Calculated properties

Calculations on intermetallic BaMgZn (P-62m, No. 189) with DFT-r2SCAN yield a log moment slope with log volume of 0.58 and a hydrostatic bulk modulus of 24.2 GPa.